Calculations on AgCuO2 (silver copper oxide) (space group R-3m, No. 166) with r2SCAN+U yield an elastic shear modulus of 40 GPa and a Young's modulus E of 111 GPa.
With r2SCAN meta-GGA, we obtain for calciborite (calcium metaborate) a K0 of 119 GPa.
Calculations on intermetallic MnBe4 (space group R-3m, No. 166) with r2SCAN meta-GGA yield a mass density of 3.44 g cm⁻³, an energy relative to the most stable decomposition products of 135 meV per atom, a cohesion energy of 3.70 eV per atom and a D(EF) of 0.29 per eV per atom.
Calculations on intermetallic HgPb (space group P6_3/mmc, No. 194) with r2SCAN meta-GGA yield an elastic shear modulus of 4 GPa and a Young's modulus E of 12 GPa.